Computed values

| formula | space group | theory | result |
|---|---|---|---|
| VNiZn2 | No. 99 | r2SCAN | imaginary part of the interband dielectric function at 3 eV 21; imaginary part of the interband dielectric function at 5 eV 10 |
| La2Pd2Au | No. 65 | r2SCAN | imaginary part of the interband dielectric function at 3 eV 12; imaginary part of the interband dielectric function at 5 eV 8.5 |
| HfFePtAl | No. 216 | r2SCAN | imaginary part of the interband dielectric function at 0.5 eV 52; imaginary part of the interband dielectric function at 0.75 eV 38; imaginary part of the interband dielectric function at 1 eV 29; imaginary part of the interband dielectric function at 1.25 eV 20; imaginary part of the interband dielectric function at 1.5 eV 17; imaginary part of the interband dielectric function at 2 eV 13 |
| Ti4IrPd | No. 123 | r2SCAN | imaginary part of the interband dielectric function at 0.5 eV 44; imaginary part of the interband dielectric function at 0.75 eV 57; imaginary part of the interband dielectric function at 1 eV 41; imaginary part of the interband dielectric function at 1.25 eV 32; imaginary part of the interband dielectric function at 1.5 eV 34; imaginary part of the interband dielectric function at 2 eV 30 |
| BaPd4In6 | No. 187 | r2SCAN | imaginary part of the interband dielectric function at 0.5 eV 107; imaginary part of the interband dielectric function at 0.75 eV 76; imaginary part of the interband dielectric function at 1 eV 39; imaginary part of the interband dielectric function at 1.25 eV 28; imaginary part of the interband dielectric function at 1.5 eV 23; imaginary part of the interband dielectric function at 2 eV 13 |
| La5BiSb4 | No. 71 | r²SCAN+rVV10 | imaginary part of the interband dielectric function at 3 eV 11; imaginary part of the interband dielectric function at 5 eV 10 |
| MgPd2Cu | No. 139 | r2SCAN | imaginary part of the interband dielectric function at 3 eV 9.6; imaginary part of the interband dielectric function at 5 eV 5.6 |
| YAuSnTe3 | No. 63 | r²SCAN+rVV10 | imaginary part of the interband dielectric function at 3 eV 21; imaginary part of the interband dielectric function at 5 eV 6.7 |
| La4PtTeSe2 | P2/m | r²SCAN+rVV10 | imaginary part of the interband dielectric function at 0.5 eV 38; imaginary part of the interband dielectric function at 0.75 eV 24; imaginary part of the interband dielectric function at 1 eV 14; imaginary part of the interband dielectric function at 1.25 eV 9.4; imaginary part of the interband dielectric function at 1.5 eV 9.1; imaginary part of the interband dielectric function at 2 eV 3.6 |
| Pt3Sb2 | Ibam | r2SCAN | imaginary part of the interband dielectric function at 3 eV 16; imaginary part of the interband dielectric function at 5 eV 8.7 |
| SrCu2Sn2 | No. 12 | r2SCAN | imaginary part of the interband dielectric function at 0.5 eV 25; imaginary part of the interband dielectric function at 0.75 eV 20; imaginary part of the interband dielectric function at 1 eV 14; imaginary part of the interband dielectric function at 1.25 eV 12; imaginary part of the interband dielectric function at 1.5 eV 14; imaginary part of the interband dielectric function at 2 eV 16 |
| Ba4Bi3ZnO12 | No. 229 | r2SCAN | imaginary part of the interband dielectric function at 0.5 eV 0.00; imaginary part of the interband dielectric function at 0.75 eV 0.20; imaginary part of the interband dielectric function at 1 eV 0.82; imaginary part of the interband dielectric function at 1.25 eV 0.46; imaginary part of the interband dielectric function at 1.5 eV 0.20; imaginary part of the interband dielectric function at 2 eV 0.87 |
| Sc4RhAg | F-43m | r2SCAN | imaginary part of the interband dielectric function at 3 eV 12; imaginary part of the interband dielectric function at 5 eV 6.1 |
| Y6MgIn | No. 123 | r2SCAN | imaginary part of the interband dielectric function at 3 eV 8.1; imaginary part of the interband dielectric function at 5 eV 6.2 |
| Hf2AuP | R-3m | r2SCAN | imaginary part of the interband dielectric function at 3 eV 15; imaginary part of the interband dielectric function at 5 eV 8.8 |
| Ni2Zn3Sn2 | P63/mmc | r2SCAN | imaginary part of the interband dielectric function at 0.5 eV 60; imaginary part of the interband dielectric function at 0.75 eV 21; imaginary part of the interband dielectric function at 1 eV 14; imaginary part of the interband dielectric function at 1.25 eV 21; imaginary part of the interband dielectric function at 1.5 eV 29; imaginary part of the interband dielectric function at 2 eV 20 |
| YRhSb | Pnma | r2SCAN | imaginary part of the interband dielectric function at 3 eV 12; imaginary part of the interband dielectric function at 5 eV 9.2 |
| La3Pd2ZnIn3 | No. 189 | r2SCAN | imaginary part of the interband dielectric function at 0.5 eV 39; imaginary part of the interband dielectric function at 0.75 eV 45; imaginary part of the interband dielectric function at 1 eV 42; imaginary part of the interband dielectric function at 1.25 eV 38; imaginary part of the interband dielectric function at 1.5 eV 31; imaginary part of the interband dielectric function at 2 eV 20 |
| Mg6Zn7 | No. 166 | r2SCAN | imaginary part of the interband dielectric function at 3 eV 7.2; imaginary part of the interband dielectric function at 5 eV 1.5 |
| Mg2InN | No. 166 | r2SCAN | imaginary part of the interband dielectric function at 3 eV 9.0; imaginary part of the interband dielectric function at 5 eV 4.3 |
| Cu3Ni4ZrO12 | Im-3 | r²SCAN+U | imaginary part of the interband dielectric function at 3 eV 4.7; imaginary part of the interband dielectric function at 5 eV 4.0 |
| Zr6SnSb2 | No. 189 | r2SCAN | imaginary part of the interband dielectric function at 0.5 eV 42; imaginary part of the interband dielectric function at 0.75 eV 42; imaginary part of the interband dielectric function at 1 eV 31; imaginary part of the interband dielectric function at 1.25 eV 37; imaginary part of the interband dielectric function at 1.5 eV 40; imaginary part of the interband dielectric function at 2 eV 18 |
| CaZn6Al | No. 123 | r2SCAN | imaginary part of the interband dielectric function at 3 eV 13; imaginary part of the interband dielectric function at 5 eV 3.3 |
| Mg2Ag4In3 | No. 166 | r2SCAN | imaginary part of the interband dielectric function at 3 eV 13; imaginary part of the interband dielectric function at 5 eV 2.0 |